First-principles data

- ordered WSe1.5Te0.5 (P-3m1, No. 164): PBE+D3(BJ) electron band mass 0.49 m0
- Pt2Al3 (P-3m1), -2.4% biaxial strain in the (0001) plane, other dimensions held: DFT-PBE density of states N(E) averaged over approximately E_F ± 0.2 eV 0.165 states/eV per atom
- ordered InAs0.8Sb0.2 (I-4m2, No. 119), [100], [001] shear strain component = +2.25%: DFT-PBE calculated bandgap energy 0.00 eV
- YHfC2 (R-3m): PET-MAD-S 1.6 (machine-learned potential) (remark: without LO-TO splitting) highest-frequency Γ mode without LO–TO splitting 585 cm-1
- MgCdZn4O6 (P3m1): B3LYP calculated bandgap energy 2.12 eV
- Pt2Ge (Pnma, No. 62): DFT-PBE (remark: doubtful: it includes the strain energy of another functional's geometry) ΔH_f -0.33 eV/atom
- ordered Cd0.5Hg0.5Te (P3m1, No. 156): Stillinger-Weber (force field) volume 33.8 Å³/atom
- MgRuPBi (R3m): SevenNet-0 (machine-learned potential) (remark: without LO-TO splitting) highest-frequency Γ mode without LO–TO splitting 346 cm-1
- VPtTe4 (C2/m, No. 12): PBE+D3(BJ) mean distance between the tellurium site and the 3 closest atoms 2.699 Å
- anatase HfO2 (I41/amd): DFT-PBE static k value 13.4 [measured: HfO2 (phase not stated): static permittivity 25 (bulk value)]
- ScAg2Cd (Fm-3m, No. 225): DFT-PBE density of states N(E) averaged over approximately E_F ± 0.2 eV 0.680 states/eV per atom, mean magnitude of the group velocity on the Fermi surface 4.953 10⁵ m/s, direction-averaged ω_p 4.978 eV, ρ × λ (directional average) 10.93 10⁻¹⁶ Ω m²
- InGa2AlSb4 (Pmm2, No. 25): DFT-r2SCAN volume 30.5 Å³/atom